{"compound": "LuCuO2", "space_group": "R-3m", "method": "r2SCAN", "hole effective mass in the ab plane [m_e]": 2.0, "effective mass of holes in the c direction [m_e]": 6.8}
{"compound": "ordered SiSe1.5S0.5", "space_group": "Cm", "method": "r²SCAN+rVV10", "effective hole mass parallel to b [m_e]": 1.2, "hole effective mass at 2 degrees from the crystallographic c direction [m_e]": 1.3, "hole effective mass mh* at 2° from the (100) normal [m_e]": 4.9}